monoclinic O4Y2Zn (space group C2/m)
functional: r2SCANh
calculated Eg^dir: 4.39 eV
calculated fundamental gap including spin–orbit effects: 4.39 eV
density: 5.20 g/cm³
energy relative to competing phases: 66 meV atom⁻¹

SrAgTeF (space group P4/nmm)
functional: r²SCAN
formation energy from the elements: -2.2 eV atom⁻¹